Calculated properties

Compound; Case; Theory; Remark; Result
0.25 ML O(fcc)/Ir(111)-(2×2); Cl atom (bonded to Ir of the surface) of reacted TaCl5 (split into Cl4Ta (on Ir and O) and Cl (on Ir)), coverage 0.98 per nm²; RPBE ΔSCF on r²SCAN+rVV10 geometries; "not checked against measurements; other products may be lower"; ΔE_B(Cl 2p3/2) + Φ(adsorbate-free surface), relative to the average over 5 Cl bonded to Ta in gaseous TaCl₅ -3.46 eV
bare Rh(111); "Cl atom (bonded to W, and to Rh of the surface; one of 2 alike) of intact adsorbed WCl6, coverage 1.01 per nm²"; PBEsol ΔSCF on r²SCAN+rVV10 geometries; "not checked against measurements; at best metastable, as a reacted form is lower"; ΔBE(Cl 2p3/2) vs. Cl bonded to W in WCl₆(g) (adsorbate-free surface work function Φ added) -1.79 eV
fluorinated m-HfO₂(001) with 7.6 bridging F/nm²; "Cl atom (bonded to Ti; Cl-Ti 2.19 Å) of intact adsorbed TiCl4, coverage 0.95 per nm²"; PBEsol ΔSCF on r²SCAN+rVV10 geometries; "not checked against measurements; one of several forms of this termination; the surface is metastable, as it has a lower form"; Cl 2p3/2 binding energy minus that of Cl bonded to Ti in gaseous TiCl₄ -1.66 eV
hydroxylated hexagonal La2O3(0001), with 10.0 OH per nm²; "Cl atom (bonded to La of the surface; accepting 4 H bonds from O) of reacted SiCl4 (split into Cl3Si (on O) and Cl (on La)), coverage 0.83 per nm²"; HSE06 ΔSCF on r²SCAN+rVV10 geometries; "not checked against measurements; one of several forms of this termination; the surface is metastable, as it has a lower form; other products may be lower; a little less sure, as it converged slowly"; Cl 2p3/2 binding energy minus that of Cl bonded to Si in gaseous SiCl₄ -5.72 eV
bare Cu(110) slab; "Cl atom (in Cl4Mo; bonded to Mo, and to Cu of the surface; one of 2 alike) of the adsorbed product of the step MoCl5 → MoCl4* + Cl*, coverage 0.93 per nm²"; PBEsol ΔSCF on r²SCAN+rVV10 geometries; "not checked against measurements; the product may have lower forms"; ΔBE(Cl 2p3/2) vs. Cl bonded to H in HCl(g) (adsorbate-free surface work function Φ added) -4.26 eV